Within r²SCAN+rVV10, the reaction [C6H6N]* + Hf(MeCp)2Me(OMe) → Me* + [C6H6N]Hf(MeCp)2(OMe) (Hf(MeCp)2Me(OMe) = methoxo(methyl)bis(methylcyclopentadienyl)hafnium) at a full inhibitor layer of aniline (bound by aniline → C6H6N* + ½ H2; 5.4 per nm²), less one molecule per cell, on bare Cu(111) slab (1.48 nm² surface unit cell) (remark: not checked against measurements; a surface atom is drawn up, over an unknown barrier; from a constrained structure, not a true saddle; the top may be a constrained point on the way into the layer) is found to have a transition-state energy (relative to the separated reactants) of 1.81 eV.
The reaction [C6H6N]* + HfCl4 → Cl* + [C6H6N]HfCl3* at a full inhibitor layer of aniline (bound by aniline → C6H6N* + ½ H2; 2.7 per nm²) on bare W(110) (1.48 nm² cell) was studied in r²SCAN+rVV10 (remark: not checked against measurements; from a constrained structure, not a true saddle), where its transition-state energy (relative to the separated reactants) equals -0.84 eV.
The reaction Hf(MeCp)2Me2 → Hf(MeCp)2Me* + Me* (Hf(MeCp)2Me2 = dimethylbis(methylcyclopentadienyl)hafnium) on bare Ru(0001) slab (1.57 nm² surface unit cell) was studied in rev-vdW-DF2//r²SCAN+rVV10 (remark: r2SCAN+rVV10 missed its lab check on barriers; a higher saddle may lie on the way; a lower path may exist), where its transition-state energy (relative to the separated reactants) equals -2.09 eV.
The reaction O-H* + HfCp(OMe)3 → O-Hf(C5H5)(OMe)2* + MeOH (HfCp(OMe)3 = (cyclopentadienyl)trimethoxohafnium) at a full inhibitor layer of (dimethylamino)trimethylsilane (bound by SiMe3(NMe2) + H* → SiC3H9* + C2H7N; 2.5 per nm²), less one molecule per cell, on amorphous HfO2 with 6.7 OH per nm² (1.19 nm² cell) was studied in ωB97M-V//r²SCAN+rVV10 (remark: not checked against measurements; one patch of a glass that a learned potential made), where its transition-state energy (relative to the separated reactants) equals -0.77 eV, its activation barrier (from the adsorbed state) equals 1.00 eV, its shift of the transition-state energy by the inhibitor (inhibited less uninhibited surface, each at its best site) equals 1.28 eV and its reaction energy (from the separated reactants to the separated products) equals -0.31 eV.